Simulation summary

Compound; Symmetry; Case; Functional; Calculated energy band gap [eV]
Ba1 La1 O6 Sr1 Ta1; Cm, #8; -1.5% uniaxial strain parallel to [001]; mBJ; 4.97